[HSE06 at r2SCAN's lattice] m-HfO2, pair made of a carbon-for-oxygen substitution and interstitial copper, q = -1, 4-coordinate O site, point group C1: d(C–Cu) at the defect = 1.927 Å